First-principles data

When ZrTaWMo (#6) is calculated with PET-OMat-S (machine-learned potential), the frequency of the lowest Γ-point optical mode (negative values denote imaginary frequencies) is 112.6 cm⁻¹. We ran GGA-PBEsol on K2AgSbO4 (#82) ((001)-plane biaxial strain: +1%) and found that its frequency of the lowest Γ-point optical mode (negative values denote imaginary frequencies) is -40.78 cm⁻¹. We ran PET-OMAD-S (machine-learned potential) on TiNb2Ru3 (#123) and found that its frequency of the lowest Γ-point optical mode (negative values denote imaginary frequencies) is 71.82 cm⁻¹. When NaKSe (#216) is calculated with GGA-PBEsol, the frequency of the lowest Γ-point optical mode (negative values denote imaginary frequencies) is 124.9 cm⁻¹. We ran PET-OMat-S+D3(BJ) (machine-learned potential) on CBrN (Pmmn) and found that its frequency of the lowest Γ-point optical mode (negative values denote imaginary frequencies) is 45.27 cm⁻¹. When Ge3Ga3Sb3SeS2 (#157) (-1% strain applied along the [11-20] axis) is calculated with r2SCAN+D3(BJ), the frequency of the lowest Γ-point optical mode (negative values denote imaginary frequencies) is 55.95 cm⁻¹. When As4Se5 (#11) is calculated with r2SCAN+D3(BJ), the frequency of the lowest Γ-point optical mode (negative values denote imaginary frequencies) is 23.73 cm⁻¹. When LaPtSi3 (I4mm) (on the lattice of LaPtGe3) is calculated with GGA-PBEsol, the frequency of the lowest Γ-point optical mode (negative values denote imaginary frequencies) is 81.40 cm⁻¹. When Ti4RuPd (P4/mmm) (-2% biaxial strain in the (001) plane) is calculated with PET-MAD-S 1.6 (machine-learned potential), the frequency of the lowest Γ-point optical mode (negative values denote imaginary frequencies) is 92.88 cm⁻¹. We ran GGA-PBEsol on YPt3P (#99) ((001)-plane biaxial strain: -3%) and found that its frequency of the lowest Γ-point optical mode (negative values denote imaginary frequencies) is 84.55 cm⁻¹. We ran r2SCAN+D3(BJ) on ZrTeS4 (#10) (applied [100]–[010] shear of +5.4%) and found that its frequency of the lowest Γ-point optical mode (negative values denote imaginary frequencies) is 23.33 cm⁻¹. We ran r2SCAN meta-GGA on ZnTe (#160) and found that its frequency of the lowest Γ-point optical mode (negative values denote imaginary frequencies) is 39.88 cm⁻¹, its mean clamped-ion dielectric constant is 7.714 and its static refractive index n(0) averaged over directions is 2.777. In experiments on ZnTe (F-43m), the electronic permittivity is 7.28 (300 K). In experiments on ZnTe (cubic, point group -43m, F-43m), the refractive index is 3.06 (single crystal, at 589 nm). We ran r2SCAN meta-GGA on Ni3N (#187) and found that its frequency of the lowest Γ-point optical mode (negative values denote imaginary frequencies) is 106.6 cm⁻¹. When NbWCuAl3 (#160) is calculated with PET-OMAD-S (machine-learned potential), the frequency of the lowest Γ-point optical mode (negative values denote imaginary frequencies) is 93.58 cm⁻¹. We ran r2SCAN meta-GGA on Sc2InAlN4 (#65) and found that its frequency of the lowest Γ-point optical mode (negative values denote imaginary frequencies) is 140.5 cm⁻¹, its mean phonon thermal conductivity κph at a temperature of 300 K is 9.145 W/(m K) and its isotropic average of the lattice thermal conductivity tensor at 300 K in the absence of isotopic disorder is 9.149 W/(m K). We ran rVV10 on V2SSe2Te (#156) and found that its frequency of the lowest Γ-point optical mode (negative values denote imaginary frequencies) is 23.17 cm⁻¹.